First-principles data

| formula | system | functional | calculated band gap E_g [eV] |
|---|---|---|---|
| Pd3Te | (110) film, about 14 Å thick | GGA-PBEsol | 0.00 |